Calculations on VNiP$_2$ (space group Pnma) with r2SCAN yield an unscreened plasma frequency of 2.86 eV, a root-mean-square Fermi velocity of 3.48 ×10⁵ m/s, an electrical resistivity times electron MFP of 22.6 ×10⁻¹⁶ Ω m², a lowest free-carrier plasma energy of 2.38 eV, a largest principal plasma frequency of 3.21 eV and a resistivity × MFP along the best axis of 18.6 ×10⁻¹⁶ Ω m².
With r2SCAN, we obtain for Ce(IO$_3$)$_3$ (space group P2$_1$/c) a Ce magnetic moment of 0.95 Bohr magnetons.